Q: What does r2SCAN with HSE06 band edges give for Pb on Ta's site in Ta3N5 [Cmcm] (on the 8f site with 6 N neighbours at a mean 2.09 Å) (remark: a charge may not be stable; a further charge may be stable; this method missed its lab check)?
A: The lowest charge state that is stable is -3 e.

Q: What does DD-RSH-CAM give for Au on Ge's site in cristobalite-like GeSe2 [I-42d]?
A: The lowest charge state that is stable is -3 e.